{"formula": "c-boron nitride", "case": "V_B center, charge 0, spin 3/2, about Td symmetry, nucleus: B with 4 N at 1.56 Å, 2.97 Å from the atom with the most spin, mean of 6 alike", "xc": "HSE", "remark": "in a test radical the isotropic part was over 25% off the all-electron value", "principal ¹¹B hyperfine coupling constant of smallest magnitude [MHz]": 0.39, "boron-11 HFC principal value (second largest in magnitude) [MHz]": -0.57, "principal ¹¹B hyperfine coupling constant with the largest absolute value [MHz]": -0.85, "core-polarization contribution to the ¹¹B isotropic hyperfine coupling constant [MHz]": 0.02}
{"formula": "α-quartz silicon(IV) oxide", "case": "B_Si–F_i pair, charge -1, spin 1/2, about C1 symmetry, nucleus: B with 3 O at 1.36 to 1.37 Å, part of the defect, 3.24 Å from the atom with the most spin", "xc": "HSE", "remark": "in a test radical the isotropic part was over 25% off the all-electron value", "principal ¹¹B hyperfine coupling constant of smallest magnitude [MHz]": -0.55, "boron-11 HFC principal value (second largest in magnitude) [MHz]": -0.65, "principal ¹¹B hyperfine coupling constant with the largest absolute value [MHz]": 0.93, "core-polarization contribution to the ¹¹B isotropic hyperfine coupling constant [MHz]": 0.00}